First-principles data

| compound | case | method | remark | ¹⁷O NMR quadrupolar coupling parameter C_Q [MHz] |
|---|---|---|---|---|
| InGaZnO4 (amorphous, quench rate = 270 K/ps) | O atom (bonded to 2 In, 1 Ga and 1 Zn; 2.62 Å from the defect) at an O vacancy holding one H (charge -1; as H on metal; the missing O was bonded to 2 In and 1 Zn; nearest metals In at 1.9 Å, In at 2.0 Å, In at 2.6 Å, Ga at 3.2 Å and Ga at 3.3 Å) | LAK on r²SCAN geometries | such values missed their lab check; a learned potential made the glass; metals trap two of the electrons, and in HSE06 such forms are almost never as stable as charge +1; includes a lasting rearrangement of the glass | 2.76 |
| amorphous 1:1:2 indium-gallium-zinc oxide | O atom (bonded to 2 In, 1 Ga and 1 Zn at 2.01 to 2.37 Å), defect-free quenched configuration #3 | LAK on r²SCAN geometries | such values missed their lab check; a learned potential made the glass | 3.70 |